First-principles data

When BaAu2SiS4 [I222] is calculated with r2SCAN+rVV10 and r2SCAN, the maximum longitudinal piezoelectric stress coefficient is 0.05 C/m², the magnitude of the piezoelectric charge constant under hydrostatic pressure is 0.0 pC/N, the square of the maximum thickness-mode electromechanical coupling factor is 0.1 %, the maximum thickness-shear electromechanical coupling coefficient k² is 1.0 %, the maximum effective transverse piezoelectric stress constant of a clamped thin film is 0.18 C/m² and the energy-harvesting figure of merit FOM_max is 0.31 GPa.
When Ba4SbPO [I4mm] is calculated with r2SCAN+SOC (remark: The undoped crystal's own electrons and holes change the coefficient by 10 μV/K or more up to 10¹⁸ per cm³ at 900 K, and the second set's often at heavier doping and lower temperature too. Those values hang on the gap, and on giving electrons and holes the same relaxation time. r2SCAN usually makes a gap too narrow. HSE06 gives these bands a gap of 1.07 eV), the S_undoped(600 K) with DOS scattering is -328 uV/K and the S_undoped(900 K) with DOS scattering is -287 uV/K.
When Co5AlO8 [R-3m] is calculated with r2SCAN+U, the one-dimensional rms displacement of Co atoms at 0 K is 0.035 angstrom, the one-dimensional rms displacement of Al atoms at 0 K is 0.042 angstrom and the one-dimensional rms displacement of O atoms at 0 K is 0.048 angstrom.
When Y2Rh3Si5 [C2/c] is calculated with r²SCAN, the nearest-neighbour Rh–Si distance is 2.36 angstrom and the nearest-neighbour Y–Si distance is 2.98 angstrom.